α-cristobalite SiO2(101) with 4.9 single silanols per nm², band of the rock of CH3 bonded to Si (mixed with the antisymmetric Si-C stretch of CH3 bonded to Si; the 2nd highest in wavenumber of 3 such; 2 modes per cell) at the reacting site before the step O-SiMe3* + ZrCp(NMe2)3 → O-Zr(C5H5)(NMe2)2* + SiMe3(NMe2) (earlier: SiMe3(NMe2) binds at O-H and loses NMe2 as HNMe2), 1.6 nm² cell / r2SCAN+rVV10 (remark: not checked against measurements) / out-of-plane IR intensity per cell: 0.1 km/mol